Compound  Case  Method  Remark  Intensity-weighted average harmonic wavenumber [1/cm]  Harmonic freq. (deuterated, H → D) [1/cm]
(101) surface of α-cristobalite SiO2 with 4.9 Q³ silanols/nm²  band of the rock of CH3 bonded to Si (mixed with the antisymmetric Si-C stretch of CH3 bonded to Si; the 2nd highest in wavenumber of 3 such; 2 modes per cell) at the reacting site before the step O-SiMe3* + MoO2Cl2 → O-MoO2Cl* + SiMe3Cl (earlier: SiMe3(NMe2) binds at O-H and loses NMe2 as HNMe2), 1.6 nm² cell  r2SCAN+rVV10  such values missed their lab check in r2SCAN+rVV10  763  622